## first transition state in the aqueous oxidation of the Si-Sb bond of SiH2(OH)-SbH2 (a cluster model of antimony-doped silicon) by peracetic acid, 3 further explicit waters, etchant at 1 mol/L, multistep oxidation; at this point: Si-O forms and H transfer
B3LYP-D4/C-PCM results
interatomic distance r(Si-Sb) for the bond to the departing group: 2.616 Å
unsigned wavenumber of the imaginary mode: 427 cm^-1
length of the forming Si–O bond: 2.136 Å
bond angle between the attacking and departing groups: 82 °